We ran DD-RSH-CAM with spin-orbit coupling on ordered In<sub>0.5</sub>Al<sub>0.5</sub>Cl<sub>2</sub> (space group P2<sub>1</sub>2<sub>1</sub>2<sub>1</sub>, no. 19) and found that its calculated lowest direct band-to-band transition energy minus band gap in DD-RSH-CAM is 0.08 eV.
When AlPt<sub>4</sub>Ge<sub>3</sub> (011) (space group Pm, no. 6) (slab: large) is calculated with RPBE, the E<sub>ads</sub>(O) from RPBE is 0.45 eV, the CO adsorption energy using the revised PBE functional of Hammer, Hansen and Nørskov is -0.53 eV and the RPBE adsorption energy difference ΔE_O − ΔE_CO is 0.98 eV.